Crystal & Space group & Case & Theory & Remark & Result \\
\hline
h-BN & P63/mmc & +1.6% uniaxial strain along [1-100], other dimensions held & non-SCC DFTB+LJ (tight binding) & doubtful & hole mass (harmonic mean over directions) 0.983 m_e \\
PbGe$_2$Te$_3$ & P$\bar{3}$m1, no. 164 & - & GGA-PBEsol & - & hole mass (harmonic mean over directions) 0.060 m_e; shear modulus (Hill average) 38.29 GPa; Young's modulus (Hill average) 92.24 GPa; elastic constant C11 100.2 GPa; elastic constant C12 17.31 GPa \\